First-principles data

r2SCAN+rVV10 run on BeCdSi2As4 in I-4 finished: bulk modulus = 77 GPa
DFT-r2SCAN run on ZrTe in R-3m (remark: the magnetic order is undecided) finished: magnetic moment per atom = 0.10 μB per atom
DFT-HSE06 run on ZnGaPS in Pmn2_1 finished: computed E_g (direct) = 2.76 eV, computed band gap with SOC = 2.75 eV, ρ = 4.06 g/cm³, energy above the convex hull of competing phases = 30 meV per atom
DFT-r2SCAN run on NaY2S3 in P6_3/mmc finished: formation enthalpy = -2.16 eV per atom
r2SCAN+U run on TlY8Mn7O24 in P-1 finished: bulk modulus = 167 GPa
r2SCAN+rVV10 run on Li2MgB4C4 (001) in C2/m (remark: a learned potential puts a cut that couldn't be used 0.17 J/m² lower) finished: ionisation energy I at the semilocal level = 3.99 eV, χ (semilocal DFT) = 2.67 eV
DFT-r2SCAN run on Ti19GeS36 in P-3m1 finished: bulk modulus = 41 GPa
DFT-r2SCAN run on D019 Co3Pt in P6_3/mmc finished: atomic volume = 12.0 Å3/atom
DFT-r2SCAN run on LiMg2Al2PTe4 in P2_1, neutral missing magnesium atom finished: vacancy-induced change in total magnetic moment = 2 Bohr magnetons
r2SCAN+U run on BaCu2O4 in Imma finished: computed E_gap = 1.46 eV
DFT-r2SCAN run on AgAl3As2S2 in P-4m2 finished: formation enthalpy = -0.73 eV per atom
DFT-r2SCAN run on LiCuZnAl2Se2S3 in C2221 finished: modulus of rigidity = 29 GPa, E = 76 GPa
DFT-HSE06 run on Zn2HfO4 in R-3 finished: formation enthalpy = -2.31 eV per atom
DFT-r2SCAN run on potassium calcium trifluoride in Pnma finished: magnetic moment per atom = 0.00 μB per atom
DFT-r2SCAN run on Cs3TlNi2Te3S in P2_1 finished: bulk modulus = 18 GPa
DFT-r2SCAN run on barium aluminum niobate (110) in Fm-3m finished: E_surf = 1.13 J m-2